DFT results

Formula, Symmetry, System, Theory, Remark, Result
MoO₂Cl* → MoO₂* + Cl* on the Si-terminated tetragonal MoSi₂(112) surface, -, -, RPBE//rev-vdW-DF2, the surface itself rearranges, activation energy (Ea) relative to the adsorbed reactant state 0.38 eV
gas-phase dissociative ionization e⁻ + ZnH(vinyl) → Zn(vinyl) + H⁺ + 2 e⁻, -, -, CCSD(T)//ωB97X-D3(BJ), not checked against measurements, thermochemical threshold at 0 K 17.03 eV
Pd on Pt's site beside a vacancy of Se in free-standing monolayer 1T-PtSe2, -, -, rev-vdW-DF2, -, most stable charge state for EF at midgap 0.00 e
conversion of [GeF₂(OH)₂(H₂O)₂] to [GeF₃(OH)(H₂O)₂] in water with uptake of HF and release of H₂O, -, -, r2SCAN-D4/SMD//B3LYP-D4 with no outer waters, "not checked against measurements, and ωB97M-V/SMD's mean absolute error on binding constants is 8.1 log units", logarithmic equilibrium constant log K at 25 °C 6.9
Ga1 In1 O4 Zn1, "P2/m, no. 10", "Se_O center, ordered-cation cell, O site, neighbours 1 Ga + 3 In, d_avg = 2.15 Å, M = 1 μB (q = +1), M = 0 μB (q = 0), metastable at q = +1", r2SCAN + one-dimensional multiphonon theory with HSE06 coupling, "one charge is never the lowest (negative U); from an extrapolated curve; other routes probably dominate; such values missed their lab check badly, and real capture can be far faster", σp(T = 300 K) for direct multiphonon capture of a hole at a defect of charge 0 2.9e-18 cm²
amorphous In-Ga-Zn-O (In:Ga:Zn = 3:1:2), -, hydroxyl's H at interstitial H (charge -1; with two electrons trapped on metals), HSE06 on r2SCAN geometries, "such values missed their lab check, which had only other elements; a learned potential made the glass; most sites may ionize in a larger cell; some sites aren't minima in HSE06; some sites include a lasting rearrangement of the glass; most sites are probably less stable than at charge +1", "absolute ²H quadrupole coupling constant C_Q, averaged over 20 sites 0.253 MHz; magnitude of the ²H NQCC C_Q, lowest of 20 sites 0.143 MHz; ²H quadrupole coupling e²qQ/h (C_Q), largest magnitude among 20 sites 0.297 MHz; spread (1 s.d.) in the absolute value of the nuclear quadrupole coupling constant C_Q of ²H among 20 sites 0.033 MHz; ²H nuclear quadrupole coupling constant C_Q for H on O coordinated to 2 In and 1 Zn (mean absolute value, 6 sites) 0.265 MHz; ²H nuclear quadrupole coupling constant C_Q for H on O coordinated to 1 In and 1 Ga (mean absolute value, 3 sites) 0.276 MHz"
amorphous In-Ga-Zn oxide (In:Ga:Zn = 1:4:1), -, -, r²SCAN, "a learned potential made the glass; this method's gaps are too narrow, to judge by measurements; larger cells give narrower gaps", theoretical gap with band-tail states included 1.81 eV
gaseous Ni(tmeda)(CH3O)Cl, -, tmeda: tetramethylethylenediamine, ωB97X-D3(BJ), -, net dipole moment 6.82 D
(111)B-oriented GaAs with a clean 2×2 surface, -, "reaction PH3(g) → PH2* + H* (dissociative adsorption) at two atoms of one trimer (bare As and bare As), 1.66 nm² supercell", transition-state theory on rev-vdW-DF2//r2SCAN+rVV10, r2SCAN+rVV10 missed its lab check on barriers, "log10 of the reaction rate per free site in s⁻¹ from the gas at 1 Torr and 400 °C -6.6; log10 of the reaction rate per free site in s⁻¹ from the gas at 1 Torr and 550 °C -4.8; log10 of the reaction rate per free site in s⁻¹ from the gas at 1 Torr and 700 °C -3.5; log₁₀ of the first-order rate constant for reaction from the adsorbed state, in s⁻¹, at 400 °C 1.4"
4H-SiC, -, "Asᵢ center, ground-state configuration along the migration path", PBEsol, a rival form or path lies close; not checked against measurements, relaxation volume in charge state +1 with the Fermi level at the valence band maximum 27.5 Å^3; defect relaxation volume in charge state +1 at EF = E_CBM 27.7 Å^3
rutile SnO2, P42/mnm, "Al on Sn's site, charge 0, spin 1/2, about C2v symmetry, nucleus: Sn with 6 O at 2.07 to 2.10 Å, 3.67 Å from the atom with the most spin, mean of 2 alike", HSE06, the isotropic part lacks core polarization, a_iso(¹¹⁹Sn) 22.4 MHz; axial component b of the tin-119 hyperfine tensor (A∥ = A_iso + 2b) -0.43 MHz
otherwise H-covered Si(001)-2×1 with unrebonded SB steps, -, "reaction CH3* + H* → CH4(g) (recombinative desorption) at two neighbouring atoms of a step's edge (Si-CH3 and Si-H), 4.73 nm² cell", HSE06-D3(BJ)//r2SCAN+rVV10, "not checked against measurements; a state with two lone dangling bonds may have a lower, spin-polarized form; its electronic state is in doubt", E_rxn to fully separated products 1.99 eV; surface reaction energy excluding product desorption 1.81 eV; E_des of the gaseous product 0.18 eV
bare Rh(111), -, "Br atom (bonded to H, and to Rh of the surface) of intact adsorbed HBr, coverage 1.01 per nm²", RPBE ΔSCF on r2SCAN+rVV10 geometries, "at best metastable, as a reacted form is lower", "Br 3d5/2 binding energy (referenced to the Fermi level, calibrated to one measured line) 70.52 eV"
dissociative ionization of gaseous RuI₂(CO)₄ by electron impact to give RuI₂(CO)₃ + CO⁺ + 2 e⁻, -, -, PBE0-D3(BJ)//ωB97X-D3(BJ), not checked against measurements, thermochemical threshold at 0 K 15.36 eV
O2 Si1, "P3₁21, no. 152", "α-quartz phase, sheared on the (01-11) plane in the [-12-1-3] direction, remaining stresses relaxed to zero", r²SCAN, "the indices depend on the axes' setting, which may be turned 180° about c from the usual one", lowest Christoffel eigenvalue ρv² over all propagation directions at 42% shear strain 3.4 GPa
amorphous In-Ga-Zn oxide (In:Ga:Zn = 2:1:1), -, "In atom (neighbours O at 2.12, 2.13, 2.15, 2.16 and 2.28 Å; nearest metal In at 3.08 Å; 2.23 Å from the defect) at an O vacancy (charge +1; the missing O was bonded to 2 In and 1 Ga; nearest metals In at 1.9 Å, Ga at 2.2 Å, In at 2.2 Å, Zn at 3.8 Å and In at 3.9 Å)", LAK on r2SCAN geometries, not checked against measurements; a learned potential made the glass; the isotropic part lacks core polarization; this form is never the stable one in HSE06, isotropic hyperfine interaction with the indium-115 nucleus 36.0 MHz; principal ¹¹⁵In hyperfine coupling constant of least magnitude 19.0 MHz; middle eigenvalue of the In-115 hyperfine matrix (ordered by magnitude) 20.0 MHz; ¹¹⁵In hyperfine interaction along the principal axis of strongest coupling 68.0 MHz
Si–O bond scission in Si(CH₃)₂F–OSiH₃ (low-k SiCOH cluster model) by HF together with H₃O⁺ in water, -, "with 3 extra waters treated explicitly, 1 mol L⁻¹ preassembled etchant, direct pathway involving no adduct", ωB97M-V/SMD//B3LYP-D4, this method missed its lab check; a lower path may exist, "Δ‡G at 25 °C (greatest increase from the reactants or any preceding local minimum) 87.5 kJ mol⁻¹; log10 k (Eyring, per bond, k in s⁻¹, 25 °C, 1 M preassociated etchant) -2.5"
porous organosilicate glass (SiCOH) with two methyl groups to three Si (modelled as Si27C18O45H54), -, "reaction Si-CH3 + H2O → Si-OH + CH4 of one molecule with one Si-CH3 bond, at one 1.84 Å bond picked as typical, with the attacked Si bonded to 3 O and 1 C, and the leaving C to 3 H and 1 Si at angles of 111°, 111° and 112° to the bond", r2SCAN on r2SCAN+rVV10 geometries, "barely checked against measurements; the glass is a bond-switching model; probably about 0.2 eV too low, to judge by coupled cluster on molecules", energy of the activated complex relative to the free gas and the bare glass 1.96 eV; barrier height from the molecule's lowest-energy configuration adjacent to the bond 2.04 eV
amorphous In-Ga-Zn-O (In:Ga:Zn = 2:1:3), -, "O atom (bonded to 1 In, 1 Ga and 2 Zn; 3.62 Å from the defect) at interstitial H (charge +1; as a hydroxyl; nearest metals Zn at 2.5 Å, Zn at 2.5 Å, In at 2.7 Å, Zn at 2.7 Å and In at 3.0 Å)", LAK on r2SCAN geometries, such values missed their lab check; a learned potential made the glass, ¹⁷O quadrupolar coupling constant C_Q 2.21 MHz
the reaction Ni(EtCp)* + H* → Ni* + EtCpH* on Al/Ni-terminated NiAl(110), -, EtCpH: 1-ethylcyclopentadiene, RPBE//rev-vdW-DF2, "only an estimate, as no saddle converged", "ETS − EIS, with the reactants adsorbed separately as the initial state 2.29 eV"
Al, "Fm-3m, no. 225", "Ru_Al–F_Al pair (with F off-center), supercell of 108 sites, pair distance 4.46 Å, ideal sites 4.88 Å apart, 1 shared host neighbour, F with 3 neighbouring Al", PBEsol on rescaled r2SCAN geometries, "the same calculation in r2SCAN missed its lab check on indium's pairs in Cu and Ag; takes r2SCAN's k-mesh correction, which is too large for this functional; may include binding to the vacancy beside F; may not be converged with the k-mesh", "E_bind (> 0 attractive, < 0 repulsive) 0.094 eV"
"grain-boundary Co in fcc Cu (Σ13 symmetric tilt, plane (320), axis [001])", -, "substitutional solute on the Cu site, 1.45 atoms nm⁻²", PBEsol + Landauer transport, the same calculation in r2SCAN missed its lab check on pure metals' clean boundaries; the solute hardly binds there; the solute's site lies off the boundary plane; the functionals differ widely on the added resistance; what a magnetic solute adds depends strongly on the functional; may not be converged, spin-resolved specific resistance (spin up) 0.254 fΩ m²; spin-down areal resistance 0.720 fΩ m²
Ir, "Fm-3m, no. 225", "impurity-diffusion jump of one rhenium atom into a neighboring iridium vacancy, migration path of 2.72 Å, initial-to-final site vector (0, 0.5, 0.5) in crystal coordinates", PBEsol, not checked against measurements; not relaxed in its magnetic state, saddle-point energy relative to the initial state 3.52 eV
clean (110) facet of W, -, "reaction HfCp2Me2 → Hf(C5H5)2Me* + Me* (HfCp2Me2 = bis(cyclopentadienyl)dimethylhafnium) at a full inhibitor layer of trimethoxy(propyl)silane (bound by Si(nPr)(OMe)3 → SiC5H13O2* + CH2O* + ½ H2; 2.0 per nm²), 1.48 nm² surface unit cell, gas-phase pressure of 10 Pa", transition-state theory on r2SCAN+rVV10, "not checked against measurements; a product has no bond to the surface, and might desorb; an unconfirmed saddle; the inhibitors move aside, over an unknown barrier; the product can fall back, so it assumes a further step that takes 1 s; with estimated vibrations", "log10 of the net rate per site in s⁻¹ at 150 °C, ignoring competing reactions -14.0; log10 of the net rate per site in s⁻¹ at 250 °C, ignoring competing reactions -12.7; log10 of the net rate per site in s⁻¹ at 350 °C, ignoring competing reactions -13.2"